First-principles data

Compound	Symmetry	Functional	Result
Cs2SnBrCl3I2	Aem2	HSE06	ΔHf -1.4 eV/atom
MnNi3Se2S2	Cmm2	SevenNet-l3i5 (machine-learned potential)	volume 18 A^3/atom